Simulation summary

DD-PBE0 on HSE06 geometries run on m-HfO2, point defect As_O, charge 0, spin 1/2, on the O site with 3 Hf at a mean 2.08 Å, about C1 symmetry, nucleus: Hf with 6 O at 2.02 to 2.24 Å and 1 As at 2.79 Å, 2.79 Å from the atom with the most spin (remark: this charge is never the stable one; the isotropic part lacks core polarization) finished: isotropic hyperfine coupling constant of ¹⁷⁷Hf = 25.4 MHz, ¹⁷⁷Hf anisotropic hyperfine parameter b (A∥ = a + 2b) = 2.90 MHz